{"formula": "CdSeS", "sg": "P2₁3", "xc": "r²SCAN+rVV10", "bulk elastic modulus [GPa]": 65}
{"formula": "Pb2MgCl6", "sg": "P-3", "xc": "r²SCAN+rVV10", "bulk elastic modulus [GPa]": 21}
{"formula": "BiSbSiO₅", "sg": "P2₁", "xc": "r²SCAN", "bulk elastic modulus [GPa]": 23}
{"formula": "SrCo₂O₄", "sg": "P2₁/m", "xc": "r²SCAN+U", "bulk elastic modulus [GPa]": 169}
{"formula": "RbSc₇Ta₂B₁₆O₂", "sg": "R3̄m", "xc": "r²SCAN+rVV10", "bulk elastic modulus [GPa]": 200}
{"formula": "Re₅B₆", "sg": "P6₃/mmc", "xc": "GGA-PBEsol", "bulk elastic modulus [GPa]": 366}
{"formula": "CaBe₂(NH₃)₂F₆", "sg": "P3̄", "xc": "r²SCAN+rVV10", "bulk elastic modulus [GPa]": 30}
{"formula": "MoS", "sg": "P63/m", "xc": "r²SCAN+D4", "bulk elastic modulus [GPa]": 39}